First-principles data

- GaN, nearest-neighbor P$_{\mathrm{N}}$–Li$_{\mathrm{Ga}}$ pair, charge +1, spin 1/2, about C1 symmetry, nucleus: Ga with 3 N at 1.92 to 1.95 Å and 1 P at 2.33 Å, 2.33 Å from the atom with the most spin, mean of 2 alike: DD-PBE0 on HSE06 geometries (remark: this charge is never the stable one; the isotropic part lacks core polarization) isotropic ⁶⁹Ga hyperfine coupling a 9.13 MHz, axial ⁶⁹Ga hyperfine coupling b (A∥ = a + 2b) 11.5 MHz